{"compound": "WS2 (tungsten disulfide)", "system": "2D sheet, with the lattice vectors of WSe2", "method": "PW91", "conduction band minimum below the vacuum level [eV]": 4.68}
{"compound": "Cd2PI", "system": "sheet, on the lattice of Cd2AsI", "method": "rSCAN", "conduction band minimum below the vacuum level [eV]": 3.86}
{"compound": "S4 Se2 Zr3", "system": "2D sheet", "method": "HSE06 hybrid DFT", "conduction band minimum below the vacuum level [eV]": 4.99}
{"compound": "MoTe2 (molybdenum ditelluride)", "system": "2D sheet", "method": "DFT (PBEsol)", "conduction band minimum below the vacuum level [eV]": 3.73}
{"compound": "GeSb2Te4 (GST124)", "system": "2D sheet", "method": "rev-vdW-DF2", "remark": "doubtful", "conduction band minimum below the vacuum level [eV]": 4.47}
{"compound": "CoBr2 (cobalt(II) bromide)", "system": "2D sheet", "method": "revPBE", "conduction band minimum below the vacuum level [eV]": 5.50}
{"compound": "Cd1 Sn1 Te2", "system": "2D sheet", "method": "HSE06@PBE", "remark": "doubtful", "conduction band minimum below the vacuum level [eV]": 3.83}
{"compound": "Hf2 S8 Sn1 Ti1", "system": "2D sheet, uniaxially strained in-plane by +1%, normal to a shortest lattice vector", "method": "HSEsol", "conduction band minimum below the vacuum level [eV]": 5.55}
{"compound": "ordered GeS0.5Se0.5", "system": "2D sheet, uniaxial strain of +2% parallel to the shortest primitive vector", "method": "DFT (PBEsol)", "conduction band minimum below the vacuum level [eV]": 3.48}
{"compound": "Sb1 Sc1 Se1 Te2", "system": "2D sheet, strained +2% along both in-plane axes", "method": "DFT-LDA", "remark": "doubtful", "conduction band minimum below the vacuum level [eV]": 4.32}
{"compound": "Hf1 S6 Sn1 Zr1", "system": "2D sheet", "method": "DFT (PBE)", "conduction band minimum below the vacuum level [eV]": 5.87}
{"compound": "ordered GeS0.25Se0.25Te0.5", "system": "2D sheet, strained +3.2% along both in-plane axes", "method": "HSE06@PBE", "conduction band minimum below the vacuum level [eV]": 3.68}